Compound & Functional & Result & experiment \\
\hline
sodium chloride (100) on scandium(III) selenide (001), fit 2 & r²SCAN+rVV10 with HSE06 band edges & valence band offset of NaCl with respect to Sc$_2$Se$_3$ -3.47 eV; conduction band offset of NaCl with respect to Sc$_2$Se$_3$ 1.97 eV & - \\
lithium oxide (111) on Ca$_3$SiO (110) & r²SCAN+rVV10 with HSE06 band edges & valence band offset of Li$_2$O with respect to Ca$_3$SiO -3.96 eV; conduction band offset of Li$_2$O with respect to Ca$_3$SiO 2.16 eV & - \\
magnesium silicon nitride (010) on copper indium diselenide (101) & r²SCAN+rVV10 with HSE06 band edges & valence band offset of MgSiN$_2$ with respect to CuInSe$_2$ -1.41 eV; conduction band offset of MgSiN$_2$ with respect to CuInSe$_2$ 3.44 eV & - \\
silver bromide (100) on Ba$_2$ZnO$_3$ (001) & r²SCAN+rVV10 with HSE06 band edges & valence band offset of AgBr with respect to Ba$_2$ZnO$_3$ 1.06 eV; conduction band offset of AgBr with respect to Ba$_2$ZnO$_3$ -1.47 eV & - \\
gallium arsenide (110) on AlGaAs$_2$ (100) [zincblende (110)] & r²SCAN+rVV10 with HSE06 band edges & valence band offset of GaAs with respect to AlGaAs$_2$ 0.302 eV; conduction band offset of GaAs with respect to AlGaAs$_2$ -0.142 eV & the interface of GaAs with Ga0.5Al0.5As: valence band offset 210 meV (in size, deduced from two-dimensional hole gas at modulation-doped heterojunction) \\
barium oxide (100) on Ba$_3$Nb$_2$O$_8$ (01$\bar{1}$2) & r²SCAN+rVV10 with HSE06 band edges & valence band offset of BaO with respect to Ba$_3$Nb$_2$O$_8$ 2.40 eV; conduction band offset of BaO with respect to Ba$_3$Nb$_2$O$_8$ -0.565 eV & - \\
antimony telluride (0001) on Ag$_5$SbS$_4$ (010), fit 2 & r²SCAN+rVV10 with HSE06 band edges & valence band offset of Sb$_2$Te$_3$ with respect to Ag$_5$SbS$_4$ 1.14 eV; conduction band offset of Sb$_2$Te$_3$ with respect to Ag$_5$SbS$_4$ -0.131 eV & - \\
lithium fluoride (100) on IGZO (11$\bar{2}$0) & r²SCAN+rVV10 with HSE06 band edges & valence band offset of LiF with respect to InGaZnO$_4$ -2.85 eV; conduction band offset of LiF with respect to InGaZnO$_4$ 6.01 eV & - \\